DFT results

When the O center in Al11Ga36In1N48 at +1.5% lattice strain is calculated with HSE (32% exact exchange), the excess energy over the unstrained binary constituents is 12 meV per cation.